Calculated properties

compound & system & functional & remark & ¹⁷O quadrupolar coupling constant C_Q [MHz] \\
\hline
a-InGaZnO (In:Ga:Zn = 2:3:1) & O atom (bonded to 3 In at 2.05 to 2.16 Å), no defects, quench #5 & LAK on r2SCAN geometries & such values missed their lab check; a learned potential made the glass & 3.79 \\
amorphous gallium-zinc oxide (5:1 Ga:Zn) & O atom (bonded to 2 Ga and 1 Zn; 2.97 Å from the defect) at an O vacancy (charge 0; the missing O was bonded to 3 Ga; nearest metals Ga at 1.6 Å, Ga at 1.7 Å, Ga at 2.3 Å, Ga at 3.2 Å and Ga at 3.3 Å) & LAK on r2SCAN geometries & such values missed their lab check; a learned potential made the glass; includes a lasting rearrangement of the glass & 4.80 \\